DFT-LDA run on InSc3SeTe5, sheet, on the lattice of BiSc3SeTe5 (remark: doubtful) finished: vacuum work function = 5.38 eV
revPBE run on In2PAs (space group P3m1) finished: computed E_gap = 0.00 eV
WC run on alpha-BiNbO4 finished: hole effective mass (harmonic mean over directions) = 2.169 m_0
HSE06@PBE run on Ba2F2ClI (space group P4mm) finished: computed minimum vertical band gap = 5.487 eV
r²SCAN run on orthorhombic Pb2ZnV2O8 (space group Cmce) finished: magnetization M = 0.00 Bohr magnetons per atom
PET-OMat-S (machine-learned potential) run on Nb2HfO6 (space group P42/mnm) finished: Voigt–Reuss–Hill shear modulus = 96.04 GPa, polycrystalline Young's modulus (Hill) = 250.3 GPa, elastic constant C11 = 304.4 GPa, elastic constant C12 = 198.9 GPa, elastic constant C13 = 138.3 GPa, elastic constant C33 = 346.4 GPa
GGA-PBE run on wurtzite AlSb, +1% biaxial strain in the (0001) plane, other dimensions held finished: mean distance to the closest neighbouring atom = 2.716 Å, d_min(Sb–first shell) = 2.716 Å, longest Sb bond length in the first coordination shell = 2.717 Å
GGA-PBEsol run on trigonal ordered Mg0.25Zn0.75O (space group P3m1), -2.4% biaxial strain in the (0001) plane (remark: doubtful: the differences between the cells may be largely numerical noise or rounding) finished: conduction-band effective mass = 0.21 m_0
GGA-PBEsol run on MoO3, sheet, +1.5% biaxial strain in its plane finished: conduction-band effective mass = 0.76 m_0
DFT-LDA run on hexagonal Zr6FeTe2 (space group P-62m) finished: average DOS within approximately ±0.2 eV of the Fermi level = 0.832 states/eV per atom
LDA (VWN) run on cubic Pb2SnZrO6 (space group Fm-3m) finished: computed minimum vertical band gap = 2.456 eV
GGA-PBEsol run on monoclinic InGaO3 (space group Cm), -2% uniaxial strain along [010] finished: strain energy = 3.348 meV per atom, tension-positive uniaxial stress = -4.546 GPa
HSE06@PBE run on Al3PAs2 (space group I-4m2), +3.6% uniaxial strain along [001] finished: computed E_gap = 2.00 eV
HSE run on cubic CuAl2O4 (space group Fd-3m) finished: computed E_gap = 0.00 eV
SCAN run on orthorhombic NiSn4 (space group Ccce) (remark: doubtful: it includes the strain energy of another functional's geometry) finished: enthalpy of formation = -0.04 eV per atom
GFN1-xTB (tight binding) run on Pb5SSe2Te2 (space group R3m), +1.2% biaxial strain in the (0001) plane finished: strain energy = 1.756 meV per atom, half-trace of the in-plane stress tensor (compression negative) = 0.865 GPa